Computed values

r2SCAN meta-GGA run on double perovskite Ca₂NbO₆Sc finished: formation energy per atom = -3.42 eV per atom
r2SCAN meta-GGA run on AlMnO₆Os in No. 113 finished: formation energy per atom = -2.00 eV per atom
r²SCAN+U run on Cs₂F₈Ni₃ in No. 12 finished: formation energy per atom = -2.50 eV per atom
r2SCAN meta-GGA run on Mn₃Ni₂₄Si₅ in No. 221 finished: formation energy per atom = -0.32 eV per atom
r²SCAN+rVV10 run on Bi₄O₅S in No. 12 finished: formation energy per atom = -1.19 eV per atom
r2SCAN meta-GGA run on AuGaTi₂ in No. 131 finished: formation energy per atom = -0.37 eV per atom
r2SCAN meta-GGA run on Ba₄FMn₂O₁₁SbTa in No. 8 finished: formation energy per atom = -2.82 eV per atom
r2SCAN meta-GGA run on O₅ScSr₄ in No. 166 finished: formation energy per atom = -2.96 eV per atom